Computed values

KCu2AsBr6 in R-3, no. 148 by r2SCAN+rVV10 -> nearest neighbours (Cu–Br) 2.34 Å, nearest neighbours (As–Br) 2.67 Å, nearest neighbours (K–Br) 3.19 Å
MnPt7Ge2 in I4/mmm by r²SCAN -> nearest neighbours (Pt–Ge) 2.50 Å, nearest neighbours (Mn–Pt) 2.79 Å, nearest neighbours (Pt–Pt) 2.79 Å
TaMo in P4/nmm, no. 129 by r²SCAN -> nearest neighbours (Mo–Mo) 2.71 Å, nearest neighbours (Ta–Mo) 2.76 Å
NiPSe in Pmn21, no. 31 by r²SCAN -> nearest neighbours (Ni–P) 2.27 Å, nearest neighbours (P–Se) 2.33 Å
MgZnAl in Pnma, no. 62 by r²SCAN -> nearest neighbours (Zn–Al) 2.55 Å, nearest neighbours (Mg–Zn) 2.84 Å
BaPt(AsO4)2 in C2/m, no. 12 by r²SCAN -> nearest neighbours (As–O) 1.66 Å, nearest neighbours (Pt–O) 1.99 Å, nearest neighbours (Ba–O) 2.76 Å
Ti6PtZn5 in Cmmm, no. 65 by r²SCAN -> nearest neighbours (Ti–Zn) 2.74 Å, nearest neighbours (Ti–Pt) 2.75 Å
C11H19ClNNbOSi in P-1, no. 2 by r2SCAN+rVV10 -> nearest neighbours (H–C) 1.08 Å, nearest neighbours (C–C) 1.42 Å, nearest neighbours (N–C) 1.44 Å, nearest neighbours (Si–O) 1.64 Å, nearest neighbours (N–Nb) 1.76 Å, nearest neighbours (Nb–Cl) 2.39 Å
Nb2OTe4Cl10 in P-1, no. 2 by r2SCAN+rVV10 -> nearest neighbours (Nb–O) 1.88 Å, nearest neighbours (Nb–Cl) 2.33 Å, nearest neighbours (Te–Te) 2.70 Å
C7H7N3O in P21/c, no. 14 by r2SCAN+rVV10 -> nearest neighbours (H–O) 0.99 Å, nearest neighbours (C–H) 1.08 Å, nearest neighbours (N–N) 1.30 Å, nearest neighbours (C–N) 1.36 Å
FrAl5S8 in C2/m, no. 12 by r²SCAN -> nearest neighbours (Al–S) 2.33 Å, nearest neighbours (Fr–S) 3.46 Å
BaSeS3 in P21/m, no. 11 by r2SCAN+rVV10 -> nearest neighbours (Se–S) 2.19 Å, nearest neighbours (Ba–S) 3.26 Å
LaCuGa in C2/m by r²SCAN -> nearest neighbours (Ga–Ga) 2.55 Å, nearest neighbours (Cu–Ga) 2.57 Å, nearest neighbours (La–Cu) 3.04 Å
MnFe3Rh4 in P4/mmm, no. 123 by r²SCAN -> nearest neighbours (Fe–Rh) 2.59 Å, nearest neighbours (Mn–Rh) 2.62 Å
CaScF5 in Immm by r²SCAN -> nearest neighbours (Sc–F) 1.99 Å, nearest neighbours (Ca–F) 2.18 Å
Zr2SeS2 in Immm by r²SCAN -> nearest neighbours (Zr–S) 2.56 Å, nearest neighbours (Zr–Se) 2.70 Å